Calculated properties

A surface Hf atom (bonded to 3 O and 5 F, and to N of the adsorbate; 1.6 Å below the adsorbate-free surface's top heavy atom) beside intact adsorbed Zr(NMe2)4 on fluorinated monoclinic HfO$_{2}$($\bar{1}$11) surface (18.3 F/nm²) (surface coverage 0.76 nm⁻²) was studied in r²SCAN+rVV10 (remark: the surface is metastable, as it has a lower form; a bond of the surface opens), where its minimum Hf–O bond length equals 1.98 Å, its length of the longest hafnium–oxygen bond equals 2.26 Å, its minimum Hf–F bond length equals 2.18 Å, its length of the longest hafnium–fluorine bond equals 2.71 Å and its hafnium–nitrogen bond distance to the adsorbate equals 2.37 Å.

Within r²SCAN on HSE06 geometries, the zirconium-vacancy pair (Zr$_{\mathrm{Al}}$–v$_{\mathrm{Al}}$) in Al1 N1 (charge 0, spin 1, about Cs symmetry, nucleus: N with 2 Al at 1.81 Å and 1 Zr at 1.95 Å, 3.31 Å from the atom with the most spin) is found to have a ¹⁴N nuclear quadrupole coupling constant of -1.30 MHz and a ∫(ρ↑ − ρ↓) dV over the atom's Voronoi cell of 0.053 electrons.